Calculated properties

Crystal & Symmetry & System & Method & Remark & Result \\
\hline
Sr-doped polar orthorhombic HfO₂ (Pca2₁) with Sr on 3.12% of cation sites and charge-compensating vacancies on 1.56% of O sites & - & ε = +1% (biaxial), (001) film, Hf₃₁SrO₆₃ SQS supercell, uniform P reversal, spacer and polar layers trading places & r2SCAN & not checked against measurements & switching barrier 25.9 meV per formula unit; energy of the reversed state relative to the start, with the dopants left in place 15.8 meV per formula unit; spontaneous polarization (half the charge switched along c) 43.9 μC/cm² \\
BaZn5 & Cmcm & r2SCAN structure, axes c < b < a & r2SCAN+SOC + Boltzmann transport with a constant mean free path & the same calculation in r2SCAN missed its lab check & ordinary weak-field Hall coefficient at 295 K (negative if electron-like) (field along a) 7.77 ×10⁻¹⁰ m³/C; ordinary weak-field Hall coefficient at 295 K (negative if electron-like) (field along b) 5.61 ×10⁻¹⁰ m³/C; ordinary weak-field Hall coefficient at 295 K (negative if electron-like) (field along c) -0.267 ×10⁻¹⁰ m³/C; ordinary weak-field Hall coefficient at 295 K (negative if electron-like) (averaged over directions) 4.37 ×10⁻¹⁰ m³/C \\
an isolated pair of neutral N and Cl atoms & - & lowest electronic state found, spin-unrestricted & scalar-relativistic r2SCAN & - & expectation value of S² (0.35 Å apart) 0.00; expectation value of S² (0.4 Å apart) 0.00; expectation value of S² (0.45 Å apart) 0.00; expectation value of S² (0.5 Å apart) 0.00; expectation value of S² (0.6 Å apart) 2.01; expectation value of S² (0.7 Å apart) 2.01 \\
gas-phase reaction PCl5 → PCl4 + Cl & - & - & a collision-limit estimate on ωB97M(2)//PBE0-D3(BJ) & not checked against measurements & log10 of an upper bound on the high-pressure rate constant in s⁻¹ (200 °C) -7.5; log10 of an upper bound on the high-pressure rate constant in s⁻¹ (300 °C) -3.0; log10 of an upper bound on the high-pressure rate constant in s⁻¹ (400 °C) 0.2 \\
tetragonal (P42/nmc) HfO2 with Lu on 6.25% of the cation sites and compensating vacancies on 1.56% of the O sites & - & stress-free, one quasi-random Hf30Lu2O63 cell & PBEsol & not checked against measurements & shortest edge of the pseudocubic cell 5.057 Å; middle edge of the pseudocubic cell 5.062 Å; longest edge of the pseudocubic cell 5.143 Å \\
gas-phase dissociative electron attachment e⁻ + TaCl3(NEtMe) → TaCl3 + NEtMe⁻ & - & - & PBE0-D3(BJ)//ωB97X-D3(BJ) & not checked against measurements; a ground state's spin is unsure & thermochemical threshold energy at 0 K 3.33 eV \\
monoclinic hafnium(IV) oxide & - & F-N pair (Fᵢ–N(O)), charge -1, spin 1/2, on the O site with 3 Hf at a mean 2.08 Å, about C1 symmetry, nucleus: O with 4 Hf at 2.12 to 2.29 Å, 2.65 Å from the atom with the most spin & HSE06 & this charge is never the stable one & principal ¹⁷O hyperfine value (smallest in size) -9.20 MHz; principal ¹⁷O hyperfine value (middle in size) -9.33 MHz; principal ¹⁷O hyperfine value (largest in size) -20.5 MHz; core-polarization part of the isotropic ¹⁷O hyperfine coupling 2.69 MHz \\
*MoOCl₂ → *MoOCl + *Cl over Mo(111) & - & - & RPBE//rev-vdW-DF2 & - & activation barrier from the adsorbed reactant 0.25 eV \\
the gas-phase dissociative electron attachment e⁻ + RuFCl3 → RuCl3⁻ + F & - & - & r2SCAN-D4//ωB97X-D3(BJ) & not checked against measurements; a ground state's spin is unsure & thermochemical threshold energy at 0 K -0.01 eV \\
substitutional N₂ on the Se site in a freestanding 2H-MoSe₂ monolayer & - & - & dielectric-dependent range-separated hybrid r2SCAN & the same atoms are lower as another defect; such values missed their lab check & transition level above valence band (+1/0) 0.56 eV; transition level below conduction band (+1/0) 1.88 eV; transition level relative to the vacuum level (+1/0) -5.43 eV; transition level above valence band (0/-1) 2.10 eV; transition level below conduction band (0/-1) 0.33 eV; transition level relative to the vacuum level (0/-1) -3.88 eV \\
platinum incorporated at one Al lattice site 1.1 Å beneath the Al₃Ta(110) surface (Al-terminated) & - & - & r2SCAN+rVV10 on rescaled rev-vdW-DF2 geometries & the same calculation in rev-vdW-DF2 missed its lab check on pure metals & substitution energy (Pt taken from solid Pt, Al returned to solid Al) -0.60 eV; segregation energy (from the like site 4.0 Å deep, negative if this site is favored) -0.71 eV \\
clean CoSi₂(111) with the surface stacking sequence Si/Co/Si & - & N atom (in C8H21N2Si; bonded to H, C and Si, and to Si of the surface) of reacted SiH2(NHtBu)2 (split into C8H21N2Si (on Co and Si) and H (on Co and Si)), coverage 0.91 × 10¹⁴ cm⁻² & RPBE ΔSCF on r2SCAN+rVV10 geometries & not checked against measurements; other products may be lower & core-level N 1s binding-energy shift (relative to N bonded to H, C and Si in gaseous SiH2(NHtBu)2, after adding the adsorbate-free surface's work function) 0.42 eV \\
cubic nickel monoaluminide & No. 221 & Pt at the Al position (Pt(Al)) & r2SCAN & - & relaxation volume (216-site supercell) 3.0 Å³; distance from the defect atom to the nearest Ni atom 2.60 Å; Bader charge of the Pt defect atom -1.48 e \\
Si(100)(2×1)-Cl, one Cl atop each dimer atom & - & etch step (*Si)2(*SiCl)Si• + CH3Cl(g) → (*Si)2(*SiCl)SiCl + CH3(g) (the dangling bond taking Cl from CH3Cl), 1.18 nm² slab cell & r2SCAN+rVV10 & not checked against measurements & adsorption energy before reaction (negative if bound) -0.27 eV; reaction energy (from the separated reactants to the separated products) -0.56 eV; reaction energy (from the separated reactants to the adsorbed products, before desorption) -0.67 eV; desorption energy of the gaseous product 0.11 eV \\
(201) surface of antipolar orthorhombic (Pbca) Hf0.5Zr0.5O2 & - & long axis a, with water at a chemical potential of -1.0 eV from a free molecule's energy at 0 K, lowest termination found & r2SCAN+rVV10 & not checked against measurements & surface energy 1.88 J/m²; water coverage 0 H2O per nm² \\
rhombohedral Pt₂Te₃ & No. 166 & structure optimized with r2SCAN & r2SCAN + Boltzmann transport with a constant mean free path & this method missed its lab check; without dispersion, so weakly bound layers or chains may lie too far apart; so anisotropic that a polycrystal's value can lie far from the mean & apparent carrier density from the size of the mean Hall coefficient at 295 K 0.986 ×10²² cm⁻³; Hall mobility at 295 K per nm of mean free path 2.08 cm²/(V s) \\
monoclinic CuAl & No. 12 & antisite Al on the Cu sublattice (Al(Cu)), site with mult. 2, site symm. 2/m, unit cell with beta = 125° & PBEsol + dilute-defect thermodynamics & not checked against measurements & effective (Arrhenius) formation energy at 300 °C (stoichiometric crystal) 0.52 eV; effective (Arrhenius) formation energy at 300 °C (0.2 at.% excess Al) -0.07 eV; effective (Arrhenius) formation energy at 300 °C (0.2 at.% excess Cu) 0.92 eV \\
the reaction CH2CHCHC* → CHCHCHC* + H* on Ni(111) & - & - & harmonic transition-state theory on rev-vdW-DF2 & this method missed its lab check on barriers & log10 of the forward rate constant in s⁻¹ (200 °C) 7.4; log10 of the forward rate constant in s⁻¹ (300 °C) 8.4; log10 of the forward rate constant in s⁻¹ (400 °C) 9.1; log10 of the backward rate constant in s⁻¹ (300 °C, per site at unit coverages) 7.5 \\
beta-gallium sesquioxide & - & C at the O position (C(O)), threefold-coordinated O site (two tetrahedral Ga neighbors), +4 charge state, C relaxed off-site, resembling an interstitial-vacancy pair & r2SCAN & rough, as a distortion around the defect is nearly unstable & stretching force constant between C and O (the nearest O among the neighbors of C and of its starting site) 50.5 eV/Å²; stretching force constant between C and O (the 2nd nearest O among the neighbors of C and of its starting site) 20.4 eV/Å²; stretching force constant between C and Ga (the nearest Ga among the neighbors of C and of its starting site) 8.3 eV/Å²; stretching force constant between C and Ga (the 2nd nearest Ga among the neighbors of C and of its starting site) 3.7 eV/Å²; stretching force constant between C and Ga (the 3rd nearest Ga among the neighbors of C and of its starting site) 0.3 eV/Å² \\
cubic carbon & No. 227 & constant hydrostatic P = 4 GPa, tension ∥ [100], other σij relaxed, σ and ε referenced to the state under P alone & r2SCAN & not checked against measurements; in r2SCAN an instability sets in before the peak & ideal tensile strength (first peak of the true stress) 222.7 GPa; engineering tensile strain at the peak stress 37.5 % \\
amorphous In-Zn oxide (In:Zn = 5:1) & - & O atom (bonded to 3 In and 1 Zn; to 4 In without the defect; 3.46 Å from the defect) at an O vacancy (charge 0; the missing O was bonded to 4 In; nearest metals In at 1.8 Å, In at 2.0 Å, In at 2.8 Å, In at 2.8 Å and In at 3.7 Å) & r2SCAN & such values missed their lab check; a learned potential made the glass; the structure isn't a minimum in HSE06; it may ionize in a larger cell; includes a lasting rearrangement of the glass & quadrupole coupling C_Q of ¹⁷O 3.25 MHz; field-gradient asymmetry η 0.88 \\
ZnO in the flat-layer P6_3/mmc-type hexagonal structure (planarity imposed), cation sites 4.17% occupied by Sc and 2.08% vacant for charge neutrality & - & relaxed lattice parameters and positions (zero stress), one Zn₄₅Sc₂O₄₈ SQS, no configurational averaging & HSE06 on r2SCAN+rVV10 geometries & not checked against measurements & energy relative to the wurtzite phase 98.0 meV per formula unit \\
Pca2₁ Hf₀.₅Zr₀.₅O₂ with 3.12% Te on the cation sites & - & relaxed lattice parameters and positions (zero stress), one Zr₁₆Hf₁₅TeO₆₄ SQS, no configurational averaging & r2SCAN & not checked against measurements & mean optical permittivity 4.95 \\
Si dangling bond (backed by three O) near the interface of SiO2 on Si(001) under 1.5% biaxial compression & - & 3.3 Å from interface 2 on the amorphous SiO₂ side & HISS & one site in one model; one charge is only metastable; the same calculation in HSE06 missed its lab check & transition level above valence band of Si (0/-1) 1.80 eV \\